Calculated properties

Within ωB97M-V/SMD//B3LYP-D4 with 12 explicit outer waters, Sc(C4H5O6)(H2O)6²⁺ (aq) (dodecahedral, singlet, ligand bound by 1 alcohol OH and 1 carboxyl O, protonated at alcohol O, carboxyl O and coordinated alcohol O; ligand, in any protonation state: L-tartrate) is found to have a total intrinsic atomic orbital charge on the outer waters of 0.65 e.

Within ωB97M-V/SMD//B3LYP-D4 with 12 explicit outer waters, [Cu(C5H8NO2)(H2O)3]⁺ in aqueous solution (square pyramidal, doublet, ligand bound by 1 amine N and 1 carboxyl O; ligand, in any protonation state: L-prolinate) is found to have a total intrinsic atomic orbital charge on the outer waters of 0.28 e.

Within ωB97M-V/SMD//B3LYP-D4 with 12 explicit outer waters, aqueous [Ru(C10H12N2O8)(OH)]²⁻ (octahedral, doublet, ligand bound by 2 amine N and 3 carboxyl O; ligand, in any protonation state: ethylenediaminetetraacetate) is found to have a total intrinsic atomic orbital charge on the outer waters of -0.70 e.

Within ωB97M-V/SMD//B3LYP-D4 with 12 explicit outer waters, the uncharged aqueous species [Pb(C2H4NO2)(OH)(H2O)] (seesaw, singlet, ligand bound by 1 amine N and 1 carboxyl O; ligand, in any protonation state: glycinate) is found to have a total intrinsic atomic orbital charge on the outer waters of -0.22 e.